Computed values

* hexagonal lanthana: DFT (PBEsol) bulk modulus B 124 GPa; vs measured: bulk modulus 113 GPa (A-type hexagonal)
* R-niobium(V) oxide in C2/m, monoclinic, uniaxial strain ε = +1.2% along [001]: DFT (PBEsol) harmonic average of the effective mass of holes over crystal directions 1.958 m_0, elastic strain energy 1.152 meV per atom, uniaxial stress (tension positive) 2.308 GPa